DFT results

LDA gives Rh7Ga (Fm-3m, #225) (remark: doubtful: it includes the strain energy of another functional's geometry) a ΔE_f of -0.15 eV/atom.
HSE06 gives Hg4SnPb3S4 (P3m1, #156) (remark: doubtful: it relaxed to a cell whose proportions differ from the given one's by over 8%) a ΔE_f of -0.24 eV/atom.
MACE-MPA-0 (machine-learned potential) predicts that BaRuP (P4/nmm, #129) has a ΔE_f of -0.85 eV/atom.
BLYP gives VFe2 (I4/mmm, #139) (remark: doubtful) a ΔE_f of -0.14 eV/atom.
vdW-DF3-opt2 gives CdSn2Te2Se (C2, #5) (remark: doubtful: it includes the strain energy of another functional's geometry) a ΔE_f of -0.34 eV/atom.
PBEsol predicts that Ta4CO (C2/m, #12) has a ΔE_f of -0.85 eV/atom.
BEEF-vdW gives KCu2SbSe4 (I-42m) a ΔE_f of -0.34 eV/atom.
PBEsol gives Co5Li (P4/mmm, #123) a ΔE_f of 0.12 eV/atom.
MACE-MPA-0 (machine-learned potential) predicts that MgCdZn2O4 (I-4m2, #119) has a ΔE_f of -1.65 eV/atom.
PET-MAD-S 1.6 (machine-learned potential) predicts that ZrNbCSi (P-3m1, #164) has a ΔE_f of -0.73 eV/atom.
LDA gives GaTaO4 (I41md, #109) (remark: doubtful: it includes the strain energy of another functional's geometry) a ΔE_f of -2.75 eV/atom.
HSE06 gives KAgTe (P-62m, #189) a ΔE_f of -0.68 eV/atom.
r2SCAN gives In4NP2Bi (P3m1, #156) a ΔE_f of 0.00 eV/atom.
PBEsol gives CaPtGeSi2 (I4mm, #107) a ΔE_f of -0.68 eV/atom.
LDA predicts that La3Pb2Ga (P-3m1, #164) has a ΔE_f of -0.56 eV/atom.
Measurements on LuH2 (Fm-3m) find a formation enthalpy of -49.5 kcal/mol (from dissociation pressures). LAK predicts that fluorite-type LuH2 (Fm-3m, #225) has a ΔE_f of -0.73 eV/atom.
PBEsol gives In2Al3N5 (I-4m2) a ΔE_f of -0.81 eV/atom.
TM predicts that InCuHfSe3 (Cmcm, #63) (remark: doubtful: it includes the strain energy of another functional's geometry) has a ΔE_f of -0.81 eV/atom.
r2SCAN gives CsClF2 (Pnnm, #58) a ΔE_f of -1.84 eV/atom.
MS1 predicts that KMgAuSe2 (P2/c, #13) has a ΔE_f of -1.01 eV/atom.
HSE06 predicts that HfTi3Ga2N2 (P3m1) (remark: doubtful: it includes the strain energy of another functional's geometry) has a ΔE_f of -1.24 eV/atom.
rev-vdW-DF2 predicts that ZrPdIn (P63/mmc, #194) (remark: doubtful: it includes the strain energy of another functional's geometry) has a ΔE_f of -0.59 eV/atom.
OFR2 gives MgCu2SiTe4 (I-42m, #121) a ΔE_f of -0.29 eV/atom.
TPSS gives Au2HgGeTe4 (I-42m, #121) (remark: doubtful: it includes the strain energy of another functional's geometry) a ΔE_f of 0.01 eV/atom.
PET-OMat-S (machine-learned potential) predicts that Ba2MgCd3Ge4 (C222, #21) has a ΔE_f of -0.39 eV/atom.
PBEsol predicts that Nb4AlGeC2 (P-6m2) has a ΔE_f of -0.60 eV/atom.
WC gives TiVGe (P-62m) (remark: doubtful: it includes the strain energy of another functional's geometry) a ΔE_f of -0.51 eV/atom.
HSE06 gives LaCu2In3 (P6/mmm) a ΔE_f of -0.35 eV/atom.
In experiments on BaO (Fm-3m), the formation enthalpy is -2.868 eV/atom. HSE06 gives BaO (F-43m) (remark: doubtful: it includes the strain energy of another functional's geometry) a ΔE_f of -2.50 eV/atom.
PBEsol predicts that Ti3Ga2 (R-3m, #166) has a ΔE_f of -0.41 eV/atom.
MACE-MPA-0 (machine-learned potential) gives CsYIn2I4Br2 (P1) a ΔE_f of -1.34 eV/atom.
PET-OMAD-S (machine-learned potential) gives Y2PtAg (Amm2, #38) a ΔE_f of -0.77 eV/atom.